Q: What does DFT-r2SCAN give for a dilute solid solution of ruthenium in Hf3BN2 [Immm]?
A: The heat of solution of Ru on Hf's site is 3.32 eV, the heat of solution of Ru on Hf's site at saturation is 4.71 eV and the change of volume by one atom of Ru on Hf's site is -3.4 Å³.